{"formula": "Hf2Ir2Al", "sg": "Immm, No. 71", "xc": "r2SCAN", "ε2 at 0.5 eV excluding the intraband (Drude) term": 42, "ε2 at 0.75 eV excluding the intraband (Drude) term": 47, "ε2 at 1 eV excluding the intraband (Drude) term": 33, "ε2 at 1.25 eV excluding the intraband (Drude) term": 23, "ε2 at 1.5 eV excluding the intraband (Drude) term": 19, "ε2 at 2 eV excluding the intraband (Drude) term": 12}
{"formula": "RuBrCl3", "sg": "C2/m", "xc": "r²SCAN+rVV10", "me* (DOS) [mₑ]": 4.5, "effective DOS Nc (T = 300 K) [cm⁻³]": 2.4e+20, "gap to the next-higher conduction band in the same spin channel [eV]": 0.01, "effective mass (holes) [mₑ]": 2.0, "hole DOS mass mdh [mₑ]": 5.1, "VB effective density of states at 300 K [cm⁻³]": 2.9e+20}
{"formula": "Sc2ZrFe9", "sg": "R-3m, No. 166", "xc": "r2SCAN", "average volume per atom [Å^3/atom]": 14}
{"formula": "Gd2Pd2In", "sg": "P4/mbm", "xc": "r2SCAN", "Gd 5d PDOS at EF (states/eV/Gd atom)": 0.61, "Gd 4f PDOS at EF (states/eV/Gd atom)": 0.039, "Pd 4d PDOS at EF (states/eV/Pd atom)": 0.12, "In 5s PDOS at EF (states/eV/In atom)": 0.031, "In 5p PDOS at EF (states/eV/In atom)": 0.57}
{"formula": "MnMoS4", "sg": "P-6m2, No. 187", "xc": "HSE06", "computed band gap [eV]": 0.9}
{"formula": "Na5AgS3", "sg": "C2/c", "xc": "r2SCAN", "principal EFG component Vzz at the Ag site [×10²¹ V/m²]": -3.59, "EFG asymmetry parameter η at the Ag site": 0.93}
{"formula": "Ca2FeNbO6", "sg": "P2_1/c, No. 14", "xc": "r²SCAN+U shifted to the HSE06 gap", "real part of the refractive index for E ∥ c at 589 nm": 2.24, "index of refraction for 589 nm light polarized perpendicular to the bc-plane": 2.25, "refractive index along the b axis at 589 nm": 2.25}
{"formula": "RbLiGa2Br8", "sg": "R-3, No. 148", "xc": "r²SCAN+rVV10", "average QTAIM atomic volume of Rb [Å3]": 30.4, "average QTAIM atomic volume of Li [Å3]": 4.0, "average QTAIM atomic volume of Ga [Å3]": 12.6, "average QTAIM atomic volume of Br [Å3]": 37.3}
{"formula": "La2InGe2", "sg": "P4/mbm", "xc": "r2SCAN", "Re(ε) at 633 nm": 3.1, "ε″(633 nm)": 24}
{"formula": "Hf6NiSn2", "sg": "P-62m, No. 189", "xc": "r2SCAN", "remark": "metallic, and in good metals electrons carry most of the heat", "bulk modulus divided by modulus of rigidity": 1.88, "longitudinal elastic wave velocity (vl) [km/s]": 4.25, "shear-wave speed cs [km/s]": 2.37, "Debye-averaged speed of sound [km/s]": 2.64, "Debye temperature (ΘD) [K]": 286, "theoretical minimum κL [W/(m·K)]": 0.66}
{"formula": "Li2AgTiF8", "sg": "Cmmm", "xc": "HSE06", "computed minimum vertical gap between the valence and conduction bands [eV]": 3.04}
{"formula": "NaTlNpTe3", "sg": "P2_1/m, No. 11", "xc": "r²SCAN+rVV10", "separation of the two highest valence bands in the VBM spin channel [eV]": 0.00}
{"formula": "WOCl3", "sg": "P4_2/mnm, No. 136", "xc": "r²SCAN+U+rVV10", "average W Bader charge [e]": 2.58, "average O Bader charge [e]": -1.12, "average Cl Bader charge [e]": -0.49}
{"formula": "CaVSiO5", "sg": "C2/c", "xc": "r²SCAN+U shifted to the HSE06 gap", "computed optical absorption onset relative to Eg [eV]": 0.27, "direct absorption edge (α = 10 μm⁻¹) [eV]": 4.12, "direct optical absorption coefficient α at λ = 589 nm [per μm]": 0.00, "ideal solar cell efficiency for a 0.5 μm thick absorber with direct absorption only [%]": 7.8}
{"formula": "CmFePO", "sg": "P4/nmm, No. 129", "xc": "r2SCAN", "total magnetization [μB per formula unit]": 0.00}
{"formula": "AmS", "sg": "Fm-3m, No. 225", "xc": "r2SCAN", "Re(ε) at 633 nm": 1.7, "ε″(633 nm)": 7.0}
{"formula": "AgVF6", "sg": "R-3, No. 148", "xc": "r²SCAN shifted to the HSE06 gap", "n(E ⊥ c) at 589 nm": 2.92, "real part of the refractive index for E ∥ c at 589 nm": 3.15}
{"formula": "Sr2Pt4SnAs3", "sg": "P-4m2, No. 115", "xc": "r2SCAN", "average volume per atom [Å^3/atom]": 21}
{"formula": "CrTi3V2(PO4)6", "sg": "R3", "xc": "r²SCAN+U", "shortest P–O distance [Å]": 1.50, "shortest Ti–O distance [Å]": 1.86, "shortest Cr–O distance [Å]": 1.94, "shortest V–O distance [Å]": 2.17}
{"formula": "Pd3InAl", "sg": "P2_1/m, No. 11", "xc": "r2SCAN", "shortest Pd–Al distance [Å]": 2.45, "shortest Pd–In distance [Å]": 2.64}
{"formula": "C2H8Cl2CuN4", "sg": "C2/c, No. 15", "xc": "r²SCAN+rVV10 shifted to the HSE06 gap", "direct absorption edge (α = 1 μm⁻¹) [eV]": 3.08, "computed optical absorption onset relative to Eg [eV]": 0.01, "direct absorption edge (α = 10 μm⁻¹) [eV]": 3.08, "direct optical absorption coefficient α at λ = 589 nm [per μm]": 0.00, "ideal solar cell efficiency for a 0.5 μm thick absorber with direct absorption only [%]": 2.7}
{"formula": "MoMnPt2", "sg": "P4/mmm, No. 123", "xc": "r2SCAN", "average QTAIM atomic volume of Mo [Å3]": 13.1, "average QTAIM atomic volume of Mn [Å3]": 10.6, "average QTAIM atomic volume of Pt [Å3]": 18.1}
{"formula": "Ba(OH)I·4H2O", "sg": "P-1, No. 2", "xc": "HSE06", "computed minimum vertical gap between the valence and conduction bands [eV]": 4.82, "computed band gap with SOC [eV]": 4.64, "computed smallest same-k valence-to-conduction gap with SOC [eV]": 4.64}
{"formula": "C14H16N2S2", "sg": "P21/c", "xc": "r²SCAN+rVV10", "2p-projected electron count per C site in the occupied bands": 2.8, "carbon 2p band centre (filled states only, valence band top at zero) [eV]": -4.43, "1s-projected electron count per H site in the occupied bands": 0.7, "hydrogen 1s band centre (filled states only, valence band top at zero) [eV]": -5.26, "2p-projected electron count per N site in the occupied bands": 3.6, "nitrogen 2p band centre (filled states only, valence band top at zero) [eV]": -2.52}